Simulation summary

Crystal & Symmetry & Case & Theory & Remark & Result \\
\hline
Nb2Ni2GeSi & P4mm, no. 99 & Ti_Nb (next to 4 Ge, 4 Nb, 4 Ni and 1 Si), 1 out of 8 & BEEF-vdW & - & substitution energy -0.28 eV \\
Li5HF4 & R-3m, no. 166 & S_F (site 1 of 2), 1 out of 16 & hybrid DFT (HSE06) & - & theoretical widest gap near the Fermi level 4.716 eV; theoretical gap between filled and empty levels 0.000 eV; net spin moment of the cell 1 μB; largest spin moment on one atom 0.439 μB \\
PuTe2 & P4/nmm & neutral Pu vacancy, 24-atom cell & hybrid DFT (HSE06) & - & net spin moment of the cell 34.32 μB; largest spin moment on one atom 5.019 μB \\
A15 Mo3Al & - & Fe_Mo, doped with 4.17% iron & DFT (r2SCAN) & - & lattice constant a 4.929 Å; mean distance from the doped site to its 14 nearest neighbours 2.848 Å; change in volume per atom -0.966 % \\
Ti5Se8 & C2/m & neutral B interstitial, 26-atom cell & rev-vdW-DF2 & - & density of states within about 0.4 eV of the Fermi level 0.656 states/eV per atom \\
B4C2SeS & I-4, no. 82 & - & hybrid DFT (HSE06) & - & onset of strong absorption (10 per μm) 5.004 eV; reflectance at 589 nm 21.42 %; refractive index at 589 nm 2.723; extinction coefficient at 589 nm 0.003; refractive index at 193 nm 4.042; extinction coefficient at 193 nm 0.775 \\
MgAuIn & F-43m & (110) surface, 6.8 Å film & r2SCAN+SOC & - & work function 4.11 eV \\
B4P3As & P3m1, no. 156 & neutral P_B (site 1 of 4), 32-atom supercell, referenced to the pure elements & DFT (r2SCAN) & doubtful & formation energy 3.53 eV \\
Sc4Au3In & R-3m, no. 166 & neutral V_Au (14-fold site), periodic cell with 32 atoms & OFR2 & - & density of states within about 0.4 eV of the Fermi level 0.798 states/eV per atom \\
Ti2MoAl3 & - & (100) film, about 8 Å thick (on the ordered crystal's own axes), with Si for the outermost Al & DFT (r2SCAN) & - & density of states within about 0.2 eV of the Fermi level 0.591 states/eV per atom \\
LaZnAl (110) & C2/m, no. 12 & 7.9 Å thin film & DFT (r2SCAN) & - & work function 3.16 eV \\
Ni2Cu (110) & C2/c, no. 15 & 10.7 Å thin film & DFT-PBEsol & - & theoretical band gap 0.00 eV \\
RhBr3 & - & Te_Br in a sheet, 1 out of 24 & hybrid DFT (HSE06) & doubtful & ionization energy 7.00 eV \\
EuCoRuSi2 & I-4m2, no. 119 & - & DFT (r2SCAN) & - & Poisson's ratio (Hill average) 0.206; longitudinal speed of sound in a polycrystal 5.462 km/s; transverse speed of sound in a polycrystal 3.323 km/s; elastic Debye temperature 430.3 K \\
Ba3SiS3O2 & Cmm2 & - & PBEsol+D4 & - & theoretical band gap 2.53 eV \\
ordered ZnS0.6Se0.4 (100) & Imm2, no. 44 & 7.7 Å thin film & hybrid DFT (HSE06) & doubtful: it includes the strain energy of another functional's geometry & surface energy 0.40 J/m² \\
Zr2TiN2 & C2/m, no. 12 & neutral V_N (next to 2 Ti and 4 Zr), periodic cell with 30 atoms & hybrid DFT (HSE06) & - & density of states within about 0.4 eV of the Fermi level 0.342 states/eV per atom \\
Cd2HgSSe2 (100) & I-4m2, no. 119 & 4.3 Å thin film & hybrid DFT (HSE06) & - & mean distance to the nearest neighbour 2.525 Å; distance between the film's outermost nuclei 3.624 Å; shortest distance between two atoms 2.455 Å \\
Sr2AgAl (010) & P21/m, no. 11 & 7.0 Å thin film & DFT (r2SCAN) & - & work function 2.83 eV \\
Cs2NpBr6 & Fm-3m, no. 225 & - & PBEsol+SOC & - & magnetic moment 0.30 μB per atom \\
CoIn2 (100) & Fddd, no. 70 & 7.7 Å thin film & DFT-PBEsol & - & surface energy 1.05 J/m² \\
CaCoNiGe2 & I-4m2, no. 119 & Fe_Co, 1 out of 5 & PBEsol+DMFT & - & largest lasting moment of a d shell in the paramagnet 0.705 μB; largest instantaneous moment of a d shell 1.871 μB \\
In3Al2As4Sb & C2 & Zn substituting for Al (next to 4 As), 1 in 6 & DFT (LDA) & - & theoretical gap between filled and empty levels 0.000 eV \\
Y3GaS6 & Cmc21, no. 36 & Pb_Ga, 1 out of 4 & DFT (LDA) & - & net spin moment of the cell 0.999 μB; largest spin moment on one atom 0.272 μB \\
Ti2Nb4CN5 & P1 & B substituting for N (site 1 of 5), 1 in 15 & DFT-PBEsol & - & substitution energy 1.79 eV \\
NbFe4Pd & F-43m, no. 216 & neutral Nb_Pd, periodic cell with 24 atoms & hybrid DFT (HSE06) & - & density of states within about 0.4 eV of the Fermi level 0.587 states/eV per atom; spin polarisation near the Fermi level -20.38 %; net spin moment of the cell 37.85 μB; largest spin moment on one atom 2.948 μB \\
La2AuP2O (110) & C2/m, no. 12 & 11.9 Å thin film & DFT (r2SCAN) & - & theoretical smallest direct gap 0.641 eV \\
Cu2RhAl3 & P4/mmm, no. 123 & - & DFT (r2SCAN) & - & lattice constant a 3.009 Å; lattice constant c 8.644 Å; density 6.597 g/cm³; mean distance to the nearest neighbour 2.566 Å; mean distance from Al to its 14 nearest neighbours 2.740 Å \\
Ca4S3 & R-3m & - & DFT-PBEsol & without LO-TO splitting & highest zone-center phonon 286 cm⁻¹ \\
Mg3AuAg2 (101) & P4/mmm, no. 123 & 9.3 Å thin film & LDA (VWN) & - & density of states within about 0.2 eV of the Fermi level 0.360 states/eV per atom \\
MnCo2Si & P4/mmm, no. 123 & As_Si, 1 out of 8 & DFT-PBEsol & - & density of states within about 0.4 eV of the Fermi level 0.438 states/eV per atom; spin polarisation near the Fermi level 38.66 %; net spin moment of the cell 40.96 μB; largest spin moment on one atom 2.957 μB \\
GaAl3N3P & Cm & Sn substituting for Ga, 1 in 4 & mBEEF & doubtful: it includes the strain energy of another functional's geometry & substitution energy 1.36 eV \\